Computed values

According to r2SCAN meta-GGA, Zr2TaMoSi4 in Pmm2 has an E_form of -0.40 eV per atom.

According to DFT (PBE), Al3GaSb4 in R3m has a calculated minimum direct band gap of 0.471 eV.